Simulation summary

* In5N4P (space group R3m), -2.25% uniaxial strain along [0001], other dimensions held: r2SCAN-L calculated energy band gap 0.0 eV
* Tl4GeSb2Te (space group I-42m): HSE06 calculated energy band gap 0.0 eV